First-principles data

Crystal  Symmetry  System  Functional  Remark  Formation energy [eV]
Cu4BN2Cl  P4/mmm  neutral missing N atom, 32-atom supercell, referenced to the pure elements  GGA-PBEsol  doubtful  2.17
titanium disulfide  P-3m1  neutral native S interstitial, in the sulfur-rich limit, using a cell of 27 atoms  PBE+D3(BJ)  -  2.24
antiperovskite Ca3SnO  -  neutral missing Sn atom, 35-atom supercell, referenced to the pure elements  PBE+D3(BJ)  doubtful: it includes the strain energy of another functional's geometry  4.56
TaWSi4  Cmmm  neutral Si-on-W antisite defect, 36-atom supercell, referenced to the pure elements  PET-OMAD-S (machine-learned potential)  -  3.38
CaMnSi  P4/nmm  neutral Mn-on-Si antisite defect, 24-atom supercell, referenced to the pure elements  MACE-MPA-0 (machine-learned potential)  doubtful: it relaxed to a cell whose proportions differ from the given one's by over 8%  2.32
Al2InGaO6  R3  neutral Al-on-Ga antisite defect, 40-atom supercell, referenced to the pure elements  LAK  doubtful: it includes the strain energy of another functional's geometry  -2.77
GaAl2As2Sb  P3m1  neutral As vacancy (next to 1 Al and 3 Ga), 24-atom cell, from the pure elements  r²SCAN  doubtful  3.44
InGa2NAs2  P3m1  neutral As vacancy (next to 4 Ga), 24-atom cell, from the pure elements  MACE-MPA-0 (machine-learned potential)  -  2.47
ScGaN2  R-3m  neutral missing N atom, 28-atom supercell, referenced to the pure elements  GGA-PBEsol  -  3.36
α-quartz GeO2  P3221  neutral Ge vacancy, 27-atom cell, Ge-rich  GGA-PBEsol  -  12.00
silicon carbide  I-4m2  neutral Si-on-C antisite defect, (001) biaxial strain ε = -1.2%, 32-atom cell, Si-rich limit  MACE-MPA-0 (machine-learned potential)  -  3.89
zirconium titanate  P2/c  neutral missing O atom (next to 1 Ti and 2 Zr), 36-atom supercell, referenced to the pure elements  GGA-PBE  doubtful: it includes the strain energy of another functional's geometry  5.85
GaAl4Sb5  Imm2  neutral native Sb interstitial, 30-atom supercell, referenced to the pure elements  RPBE  doubtful: it includes the strain energy of another functional's geometry  3.66
In2AlGaO6  R3  neutral O interstitial, 40-atom cell, from the pure elements  SevenNet-0 (machine-learned potential)  -  2.08
Hf3ZrO8  Pmm2  neutral missing O atom (site 1 of 6), 48-atom supercell, referenced to the pure elements  r²SCAN  -  6.23
SnSi2Ge3  P3m1  neutral missing Sn atom, 24-atom supercell, referenced to the pure elements  GGA-PBEsol  -  1.75
ZrSn3S8  R-3m  neutral native Zr interstitial, 24-atom supercell, referenced to the pure elements  GGA-PBE  -  -4.04
YScAlN3  P3m1  neutral missing N atom (next to 3 Al and 3 Y), 24-atom supercell, referenced to the pure elements  revPBE  doubtful: it includes the strain energy of another functional's geometry  2.79
NbWMo2S8  P3m1  neutral W-on-Mo antisite defect (site 2 of 2), 36-atom supercell, referenced to the pure elements  PET-MAD-S 1.6 (machine-learned potential)  doubtful: it includes the strain energy of another functional's geometry  0.20
In3As2Sb  P3m1  neutral As-on-Sb antisite, 24-atom cell, from the pure elements  PET-OMat-S (machine-learned potential)  -  -0.31
manganese aluminate spinel  -  neutral missing O atom, 56-atom supercell, referenced to the pure elements  r²SCAN  -  6.43
sodium iodide  Fm-3m  neutral missing Na atom, in the sodium-rich limit, using a cell of 32 atoms  PET-OMat-S (machine-learned potential)  -  2.31
CuAu-type NaBi  -  neutral native Bi interstitial, in the bismuth-rich limit, using a cell of 32 atoms  PET-OMat-S (machine-learned potential)  -  1.75
pyrite-type SiP2  Pa-3  neutral Si vacancy, 24-atom cell, P-rich  vdW-DF-cx  doubtful: it includes the strain energy of another functional's geometry  2.53